Computed values

## Si dangling bond (backed by two Si and one O) with added O near the interface of HfO2/SiO2 on Si(001), interface 1 (SiO2 on the upper Si(001) face), 0.6 Å into the Si
DFT (r2SCAN) results
remark: one site in one model; a lower structure may be missing; the passivant also bonds to other atoms; the defect moves or rebonds away from this site; the same calculation in HSE06 missed its lab check
thermodynamic charge-state transition energy (+1/-1) from the top of the silicon valence band: 0.61 eV

## β-silicon nitride (space group P63/m, #176), Nb_Si defect, charge 0, spin 1/2, about Cs symmetry, nucleus: Si with 4 N at 1.73 to 1.75 Å, 4.58 Å from the atom with the most spin
DD-PBE0 on HSE06 geometries results
remark: the isotropic part lacks core polarization
isotropic hyperfine constant a(²⁹Si): -9.86 MHz
A_dip(²⁹Si) (A∥ = A_iso + 2A_dip): -0.77 MHz

## SiCl4 adsorbed on Ru/Si-terminated CsCl-type RuSi(110) precovered with 2.1 tmm per nm², 0.97 nm² cell, tmm: trimethylenemethane
optB88-vdW//rev-vdW-DF2 results
remark: the same calculation in rev-vdW-DF2 missed its lab check on clean surfaces
Ead (negative = bound): -0.65 eV
change in adsorption energy relative to the clean surface (positive = weaker binding): -0.14 eV

## N on O's site near the interface of amorphous SiO2 on amorphous InGaZnO4 (model 2), 3.5 Å into the amorphous InGaZnO4 from interface 1
hybrid DFT (HSE06) results
remark: one site in one model; shallow levels aren't counted; the defect moves or rebonds away from this site; includes a wider rearrangement of the stack
stable charge state at the a-InGaZnO4 VBM: 7 e

## Si(100)-2×1 fully terminated by H–Si–Si–H dimers, reaction Si-H* + Zr(MeCp)2Me(OMe) → Si-Zr(MeCp)2(OMe)* + CH4 (ligand exchange on a hydrogen-ended surface), periodic cell with a 1.18 nm² cross section
HSE06-D3(BJ)//r2SCAN+rVV10 results
remark: crowded by its periodic images; its k-points omit Γ, so the gap may be too wide
theoretical thin-slab band gap with surface states for the activated complex: 2.10 eV

## the third transition state in the aqueous cleavage of the Ge-O bond of GeF3-OSi(OH)3 (a cluster model of a silicate of Ge) by H2O2 (keeping its O-O bond), 3 further explicit waters, etchant at 1 mol/L, associative path; at this point: 2 H transfers
B3LYP-D4/C-PCM results
Ge–O_LG distance (LG: leaving group): 1.955 angstrom
magnitude of the imaginary vibrational frequency: 528 cm⁻¹

## gas-phase dissociative ionization e⁻ + HfCp(OMe) → Hf(OMe) + Cp⁺ + 2 e⁻
CCSD(T)//ωB97X-D3(BJ) results
remark: not checked against measurements
thermochemical threshold Eth(0 K): 12.67 eV

## amorphous gallium-zinc oxide (1:2 Ga:Zn), O atom (bonded to 2 Ga and 1 Zn; 2.61 Å from the defect) at interstitial H (charge -1; as H on metal; nearest metals Zn at 1.7 Å, Ga at 1.8 Å, Ga at 2.7 Å, Zn at 2.8 Å and Zn at 3.0 Å)
DFT (r2SCAN) results
remark: such values missed their lab check; a learned potential made the glass; usually not the lowest form at this charge; includes a lasting rearrangement of the glass
electric quadrupole coupling constant C_Q of the O-17 nucleus: 5.82 MHz
quadrupolar asymmetry parameter ηQ: 0.60